Computed values

r2SCAN meta-GGA run on Al4NiLu (Cmcm, no. 63) finished: r.m.s. velocity on the Fermi surface = 6.27 10⁵ m/s, maximum-to-minimum plasma frequency ratio = 1.93
HSE06 hybrid DFT run on TaLuO4 (I41/a, no. 88) finished: calculated lowest direct bandgap = 6.15 eV
r2SCAN meta-GGA run on Zn2P2Se6 (P-31c, no. 163) finished: ε_elec from r2SCAN = 7.72
DFT (PBE) run on Tc2CaSi2C (P4/mmm, no. 123) finished: calculated bandgap = 0.00 eV